Computed values

When Ti2SiGe (C2/m) (ε_biax = +1% in the (100) plane) is calculated with WC, the computed band gap E_g is 0.00 eV.